First-principles data

Sc$_6$TeO$_{12}$ (R$\bar{3}$) was studied in r2SCAN, where its bulk modulus equals 178 GPa.